Task: estimate the DFT-PBEsol result for PbMnWO6 (space group P312) (parallel spins).
Answer: mean atomic volume 13.2 Å^3/atom

Q: What does DFT (r2SCAN) give for Ge3SnSe2Te2 (space group P4mm) (-1.6% uniaxial strain along [110])?
A: The mean atomic volume is 26.1 Å^3/atom.

Task: estimate the N12 result for Hf2Zr2Al3 (space group P6/mmm).
Answer: mean atomic volume 19.2 Å^3/atom

Q: What does DFT (r2SCAN) give for CaScIrPt (space group Amm2) (remark: doubtful: it relaxed to a cell whose proportions differ from the given one's by over 8%)?
A: The mean atomic volume is 19.8 Å^3/atom.